Calculated properties

revPBE run on Mn₂Fe₃ (C2/m), (100) face, 6.9 Å thick film (remark: doubtful) finished: density of states within about 0.2 eV of the Fermi energy = 1.670 states/eV per atom
r2SCAN meta-GGA run on cubic cesium hexafluoroaluminate finished: ΔHf = -3.41 eV/atom
HSE06@PBE run on Y₂TeO₆ (R3̄), (101̄1) face, 19.5 Å thick film finished: ionization potential = 7.33 eV
PBE+D3(BJ) run on AgBi₂S₃Br (P2₁/m), (010) face, 6.0 Å thick film finished: electron affinity = 4.68 eV
MACE-MPA-0 (machine-learned potential) run on iridium oxide (Cmmm), neutral vacant O site (Va_{O}) (site 1 of 2), (110) biaxial strain ε = +1%, 24-atom cell, O-rich limit finished: E_form = 3.94 eV
DFT (PBE) run on normal spinel magnesium aluminate finished: density ρ = 3.471 g/cm3, nearest-neighbor distance averaged over all atoms = 1.941 Å, a-axis lattice constant = 8.166 Å, average nearest-neighbor distance around Mg (CN = 4) = 1.959 Å [measured: density 3.58 g/cm³ (spinel), a = 8.102 Å (spinel)]
DFT (PBE) run on Cd₂Hg₂ZnTe₅ (R3m), (112̄0) face, 9.3 Å thick film finished: electron affinity = 4.14 eV
MACE-MPA-0 (machine-learned potential) run on AlInGa₂O₆ (Cm) finished: G_VRH = 48.22 GPa, Young's modulus (Voigt–Reuss–Hill average) = 129.0 GPa, maximum phonon frequency at Γ (simulation cell) = 716.8 cm⁻¹, ν (Hill average) = 0.337, longitudinal acoustic velocity (polycrystalline average) = 6.000 km/s, polycrystalline shear wave velocity = 2.974 km/s